Calculated properties

According to DD-PBE0 on HSE06 geometries, the (Zn(Sn) + Ta(Sn)) complex in cassiterite (SnO₂) (charge 0, spin 1/2, about Cs symmetry, nucleus: Ta with 6 O at 1.86 to 2.09 Å, part of the defect, 4.92 Å from the atom with the most spin) has a site spin magnetisation (Voronoi-cell integration) of 0.000 electrons.
At the r2SCAN meta-GGA level, VN (space group Fm3̄m, No. 225) (stretched along [111], otherwise unconstrained) (remark: in r2SCAN the structure is unstable, or nearly so, even before it's strained) shows a true stress at 30% tensile strain of 88.6 GPa, a true stress at 32.5% tensile strain of 94.4 GPa, a true stress at 35% tensile strain of 99.9 GPa, a true stress at 37.5% tensile strain of 104.8 GPa, a true stress at 40% tensile strain of 108.9 GPa and a true stress at 42.5% tensile strain of 111.9 GPa.
According to HSE06 ΔSCF on r2SCAN+rVV10 geometries, an N atom (in C12H29N3Ta; bonded to C and Ta) of the adsorbed product of the step O-H* + Ta(NtBu)(NEt2)3 → O-Ta(NtBu)(NEt2)2* + HNEt2 on amorphous InGaZnO₄ with 6.9 OH groups/nm² (surface coverage 0.86 nm⁻²) (remark: its lab check passed, but had no case like this; one small patch, and a learned potential made the glass; the surface is metastable, as it has a lower form; the product may have lower forms) has a N 1s BE (vs. E_vac of the adsorbate-free surface, one-point calibration to experiment) of 401.14 eV.
According to HISS + one-dimensional multiphonon theory with HSE06 coupling, the V(Ti) defect in rutile (TiO₂) (total spin moment of 1 μB in the -3 charge state and 0 μB in the -4 charge state) (remark: one charge is never the lowest (negative U); depends on the cell's size; such values missed their lab check badly, and real capture can be far faster) has a direct non-radiative multiphonon capture cross-section for electrons at 300 K, defect initially in charge state -3 of 1.8e-20 cm².